1. amorphous HfO2 with 6.7 OH per nm², reaction [C3H4F3S]* + Hf(NMe2)4 → NMe2* + [C3H4F3S]Hf(NMe2)3 (Hf(NMe2)4 = tetrakis(dimethylamido)hafnium) at a full inhibitor layer of CF3C2H4SH (bound by CF3C2H4SH + OH* → C3H4SF3* + H2O; 3.3 per nm²), 1.19 nm² cell, gas at 10 Pa: transition-state theory on r²SCAN+rVV10 (remark: not checked against measurements; from a constrained structure, not a true saddle; one patch of a glass that a learned potential made; with estimated vibrations) log10 of the prefactor of the reaction from the adsorbed state in s⁻¹ (250 °C) 7.2, log10 of the rate constant of the reaction from the adsorbed state in s⁻¹ (250 °C) -8.2